compound, space group, case, functional, remark, formation energy E_f [eV]
tetragonal Mo2TaTi, "P4/mmm, tetragonal", "neutral molybdenum-on-tantalum antisite defect (MoTa), 32-atom cell, from the pure elements", DFT-HSE06, doubtful: it includes the strain energy of another functional's geometry, -0.06
monoclinic Ba2CN2Br2, "C2/m, monoclinic", "neutral barium vacancy defect (VBa), 28-atom cell, from the pure elements", vdW-DF, doubtful: it includes the strain energy of another functional's geometry, 8.30
Fe3PtNi4, R-3m, "neutral Ni vacancy (next to 6 Fe and 6 Ni), 32-atom cell, from the pure elements", DFT-PBEsol, -, 1.96
monoclinic Y4C2Te, "P21/m, monoclinic", "neutral tellurium vacancy defect (VTe), 28-atom cell, from the pure elements", DFT-HSE06, doubtful: it includes the strain energy of another functional's geometry, 4.02
triclinic CuI3, "P-1, triclinic", "neutral iodine vacancy defect (VI) (site 3 of 3), 32-atom cell, Cu-rich", DFT-HSE06, doubtful: it includes the strain energy of another functional's geometry, -0.05
tetragonal Zn4SrGe3, "P4/mmm, tetragonal", "neutral zinc self-interstitial (Zn_i), 32-atom cell, from the pure elements", PET-MAD-S 1.6 (machine-learned potential), -, 1.36
cubic Ni4HfMg, "F-43m, cubic", "neutral hafnium-on-magnesium antisite defect (HfMg), 24-atom cell, from the pure elements", SevenNet-l3i5 (machine-learned potential), -, -0.27
trigonal ordered W0.75Mo0.25S1.5Te0.5, "P3m1, trigonal", "neutral sulfur vacancy defect (VS) (site 4 of 6), 36-atom cell, from the pure elements", r²SCAN+D3(BJ), -, 3.86
monoclinic NbTa2SbO10, "Cm, monoclinic", "neutral oxygen self-interstitial (O_i), 28-atom cell, from the pure elements", MACE-MPA-0+D3(BJ) (machine-learned potential), -, 0.60
Si6CGe5, P1, "neutral Si vacancy (site 2 of 3), 36-atom cell, from the pure elements", optB88-vdW, doubtful: it includes the strain energy of another functional's geometry, 2.12
hexagonal InTi2, "P63/mmc, hexagonal", "neutral carbon interstitial (C_i), 36-atom cell, from the pure elements", BEEF-vdW, doubtful: it includes the strain energy of another functional's geometry, -0.74
tetragonal Ga4Pd3Ba, "P4/mmm, tetragonal", "neutral barium self-interstitial (Ba_i), 32-atom cell, from the pure elements", DFT-r2SCAN, -, 3.25